[PET-MAD-S 1.6 (machine-learned potential)] alpha-magnesium sesquicarbide, +2.25% shear strain between [001] and [010]: energy relative to the unstrained cell = 0.581 meV/atom, shear stress = 0.625 GPa
[r2SCAN] Ag4Cu (space group Fmmm): density of states within about 0.4 eV of the Fermi level = 0.257 states/eV per atom